DFT results

compound	functional	remark	formation energy ΔE_f with respect to gaseous PH3 and H2 [eV]
P2 adsorbed on CsCl-type RuSi(110) with Ru/Si termination	r2SCAN+rVV10//rev-vdW-DF2	the same calculation in rev-vdW-DF2 missed its lab check	-1.67